Computed values

Q: What does PBE+D3(BJ) give for trigonal S7SeSn2Zr2 [P3m1, #156] (at 0.5 GPa)?
A: The m_h* (harmonic average over directions) is 0.304 mₑ.

Q: What does PBE+D3(BJ) give for trigonal ordered In0.25Ga0.75Se [P3m1, #156]?
A: The volume per atom is 25.6 Å3/atom.